Computed values

Ga2Sc2PN3 (I4/mmm) | PBE (remark: doubtful: the cell and its end members may not have kept one structure) | energy of mixing from GaScN2 and GaScP2 in the P4/mmm structure: 158.4 meV/atom